Calculated properties

- gas-phase reaction ZnF2 → ZnF + F: PBE0-D3(BJ) enthalpy change for the reaction at 298 K 482.8 kJ/mol, entropy change on reaction at a temperature of 298 K and a pressure of 1 bar 139 J/(mol K)
- gas-phase protolysis Ru(EtCp)(dmpd) + N2H4 → Ru(NH2NH)(EtCp) + Hdmpd, Hdmpd: 2,4-dimethyl-1,3-pentadiene, dmpd: 2,4-dimethylpentadienyl: PW6B95-D3(BJ)//ωB97X-D3(BJ) (remark: the same calculation in ωB97M-V missed its lab check on transition metals' reaction enthalpies) molar reaction enthalpy Δ_rH at T = 298 K 146.3 kJ/mol
- gas-phase reaction SiH2I2 → SiI2 + H2: ωB97M-V//PBE0-D3(BJ) ΔH(298 K) of reaction 135.5 kJ/mol, Gibbs free energy change of the reaction at 298 K and 1 bar 98 kJ/mol, Gibbs free energy change of the reaction at 500 K and 1 bar 72 kJ/mol, Gibbs free energy change of the reaction at 700 K and 1 bar 46 kJ/mol
- gas-phase conversion of NbI₅ to Nb(HCOO)I₄ via protonolysis by HCOOH with release of HI: CCSD(T)//ωB97X-D3(BJ) (remark: the same calculation in ωB97M-V missed its lab check on transition metals' reaction enthalpies) molar reaction enthalpy Δ_rH at T = 298 K -9.7 kJ/mol
- gas-phase reaction Al(CH3CH(CH2)CH3)2(CH3O) → Al(CH3CH(CH2)CH3)(CH3O)(CH3) + CH3CHCH2: r2SCAN+rVV10//PBE0-D3(BJ) (remark: the same calculation in ωB97M-V missed its lab check) enthalpy change for the reaction at 298 K 79.3 kJ/mol
- the gas-phase ligand exchange Rh(MeCp)(chd) + AlH3 → RhH(chd) + AlH2(MeCp), chd: 1,3-cyclohexadiene: ωB97M-V//ωB97X-D3(BJ) (remark: not checked against measurements) molar reaction enthalpy Δ_rH at T = 298 K 148.1 kJ/mol, ΔG_rxn (100 °C, 1 bar) 127.0 kJ/mol, ΔG_rxn (200 °C, 1 bar) 121.1 kJ/mol, ΔG_rxn (300 °C, 1 bar) 115.1 kJ/mol, ΔG_rxn (400 °C, 1 bar) 109.2 kJ/mol
- the gas-phase reaction AlH2(CH3O) → AlH3 + HCHO: PBE0-D3(BJ) (remark: the same calculation in ωB97M-V missed its lab check) enthalpy change for the reaction at 298 K 229.4 kJ/mol, entropy change on reaction at a temperature of 298 K and a pressure of 1 bar 131 J/(mol K)
- gas-phase formation of Si(CH₃)₄ and AlH(CH₃)₂ from SiH(CH₃)₃ and Al(CH₃)₃ via ligand exchange: ωB97M-V//ωB97X-D3(BJ) (remark: not checked against measurements) molar reaction enthalpy Δ_rH at T = 298 K -3.1 kJ/mol, ΔG_rxn (100 °C, 1 bar) 1.2 kJ/mol, ΔG_rxn (200 °C, 1 bar) 1.9 kJ/mol, ΔG_rxn (300 °C, 1 bar) 2.5 kJ/mol, ΔG_rxn (400 °C, 1 bar) 3.0 kJ/mol
- the gas-phase reaction SbI3 + HF → SbFI2 + HI: ωB97M-V//PBE0-D3(BJ) (remark: not checked against measurements) ΔH(298 K) of reaction 34.0 kJ/mol, Gibbs free energy change of the reaction at 298 K and 1 bar 29 kJ/mol, Gibbs free energy change of the reaction at 500 K and 1 bar 24 kJ/mol, Gibbs free energy change of the reaction at 700 K and 1 bar 19 kJ/mol
- gas-phase reaction RhF6 → RhF5 + F: r2SCAN-D4//PBE0-D3(BJ) (remark: not checked against measurements) enthalpy change for the reaction at 298 K 269.2 kJ/mol
- the gas-phase reaction TaH(NMe2)4 → Ta(NMe2)3 + HNMe2: CCSD(T)//PBE0-D3(BJ) (remark: not checked against measurements) ΔH(298 K) of reaction 228.6 kJ/mol
- gas-phase reaction TiCp(NMe2)3 + SiH4 → TiCpH(NMe2)2 + SiH3(NMe2): ωB97M-V//PBE0-D3(BJ) (remark: not checked against measurements) ΔH(298 K) of reaction 25.3 kJ/mol, Gibbs free energy change of the reaction at 298 K and 1 bar 15 kJ/mol, Gibbs free energy change of the reaction at 500 K and 1 bar 6 kJ/mol, Gibbs free energy change of the reaction at 700 K and 1 bar -2 kJ/mol
- gas-phase reaction Ti(CH3CH(CH3)O)4 → Ti(CH3CH(CH3)O)3(CH3) + CH3CHO: ωB97M-V//PBE0-D3(BJ) (remark: not checked against measurements) enthalpy change for the reaction at 298 K 187.5 kJ/mol
- gas-phase reaction Mo(OiPr)5 → Mo(OH)(OiPr)4 + propene: r2SCAN-D4//PBE0-D3(BJ) (remark: not checked against measurements) ΔH(298 K) of reaction 72.0 kJ/mol
- gas-phase reaction Al(CH2CHCH2)(CH3)2 → Al(CH2CHCH2)(CH3) + CH3: PBE0-D3(BJ) (remark: not checked against measurements) enthalpy change for the reaction at 298 K 316.4 kJ/mol, entropy change on reaction at a temperature of 298 K and a pressure of 1 bar 146 J/(mol K)
- the gas-phase reaction Ir(hfac)(CO)2 → Ir(hfac)(CO) + CO, hfac: hexafluoroacetylacetonate: optB88-vdW//PBE0-D3(BJ) (remark: not checked against measurements) enthalpy change for the reaction at 298 K 289.1 kJ/mol
- vapor-phase conversion of Ru(C₆H₆) into RuH(C₆H₆)Cl via HCl oxidative addition: r2SCAN-D4//ωB97X-D3(BJ) (ωB97X-V for some structures) (remark: the same calculation in ωB97M-V missed its lab check on transition metals' reaction enthalpies) molar reaction enthalpy Δ_rH at T = 298 K -254.7 kJ/mol
- gas-phase reaction Y(NEtMe)3 + H2O → Y(NEtMe)2(OH) + HNEtMe: PBE0-D3(BJ) (remark: not checked against measurements) ΔH(298 K) of reaction -69.6 kJ/mol, reaction entropy at a temperature of 298 K and a pressure of 1 bar 54 J/(mol K)
- the gas-phase reaction BiH2(NMe2) → BiH3 + MeN=CH2: CCSD(T)//PBE0-D3(BJ) (remark: not checked against measurements) ΔH(298 K) of reaction 64.2 kJ/mol
- gas-phase reaction cyclo[CH(CH2CH3)CH2CH2CH2CH2CH2] → cyclo[C(CHCH3)CH2CH2CH2CH2CH2] + H2: RPBE//PBE0-D3(BJ) (remark: not checked against measurements) enthalpy change for the reaction at 298 K 89.4 kJ/mol
- the gas-phase reaction SiCl3CH3 → SiCl2CH3 + Cl: ωB97M(2)//PBE0-D3(BJ) (remark: not checked against measurements) enthalpy change for the reaction at 298 K 470.9 kJ/mol
- gas-phase addition of NH₃ to MoO₂Br₂ to form MoO(NH₂)(OH)Br₂: ωB97M-V//ωB97X-D3(BJ) (remark: not checked against measurements) molar reaction enthalpy Δ_rH at T = 298 K 23.7 kJ/mol, ΔG_rxn (100 °C, 1 bar) 76.9 kJ/mol, ΔG_rxn (200 °C, 1 bar) 90.9 kJ/mol, ΔG_rxn (300 °C, 1 bar) 104.6 kJ/mol, ΔG_rxn (400 °C, 1 bar) 118.0 kJ/mol
- gas-phase reaction Hf(OiPr)4 + HF → HfF(OiPr)3 + iPrOH: ωB97M(2)//PBE0-D3(BJ) (remark: not checked against measurements) ΔH(298 K) of reaction -42.7 kJ/mol
- gas-phase reaction Sn(OEt)4 + H2S → Sn(OEt)3(SH) + EtOH: PBE0-D3(BJ) (remark: not checked against measurements) ΔH(298 K) of reaction -41.6 kJ/mol, reaction entropy at a temperature of 298 K and a pressure of 1 bar 31 J/(mol K)
- gas-phase reaction TeH(NEtMe) → TeH(NHMe) + C2H4: CCSD(T)//PBE0-D3(BJ) (remark: not checked against measurements) ΔH(298 K) of reaction 80.1 kJ/mol
- gas-phase reaction SiH3Ph → SiH2 + C6H6: PBE0-D3(BJ) (remark: not checked against measurements) ΔH(298 K) of reaction 236.0 kJ/mol, reaction entropy at a temperature of 298 K and a pressure of 1 bar 140 J/(mol K)
- gas-phase formation of SiHCl₂I and SiH₂ClI from SiHCl₃ and SiH₂I₂ via ligand exchange: PW6B95-D3(BJ)//ωB97X-D3(BJ) (remark: not checked against measurements) molar reaction enthalpy Δ_rH at T = 298 K 6.0 kJ/mol
- gas-phase reaction CH2CHCHCH2 → CH2CHCHCH + H: CCSD(T)//PBE0-D3(BJ) (remark: not checked against measurements) enthalpy change for the reaction at 298 K 466.6 kJ/mol
- the gas-phase ligand exchange MoO2F2 + AlCl3 → MoO2ClF + AlCl2F: CCSD(T)//ωB97X-D3(BJ) (remark: not checked against measurements) molar reaction enthalpy Δ_rH at T = 298 K -33.6 kJ/mol
- the gas-phase reaction Zr(N(CH3)2)4 + cyclo[NHSiH2NHSiH2] → Zr(NHSiH2NHSiH2N(CH3)2)(N(CH3)2)3, second reactant: a molecular model of a silazane ring of two Si; surface modeled: silicon nitride: ωB97M-V//ωB97X-D3(BJ) (remark: not checked against measurements; the new group bends back onto the metal, which a surface may not allow; a structure keeps a stray imaginary mode) molar reaction enthalpy Δ_rH at T = 298 K -139.2 kJ/mol, ΔG_rxn (100 °C, 1 bar) -62.6 kJ/mol, ΔG_rxn (200 °C, 1 bar) -42.8 kJ/mol, ΔG_rxn (300 °C, 1 bar) -23.4 kJ/mol, ΔG_rxn (400 °C, 1 bar) -4.2 kJ/mol
- gas-phase reaction Si(CH3)3(N(CH3)2) → Si(CH3)3(N(CH2)(CH3)) + H: optB88-vdW//PBE0-D3(BJ) (remark: not checked against measurements) enthalpy change for the reaction at 298 K 366.9 kJ/mol
- the gas-phase oxidative addition Ru(CO)3 + HCl → RuHCl(CO)3: PBE0-D3(BJ)//ωB97X-D3(BJ) (remark: the same calculation in ωB97M-V missed its lab check on transition metals' reaction enthalpies) molar reaction enthalpy Δ_rH at T = 298 K -199.7 kJ/mol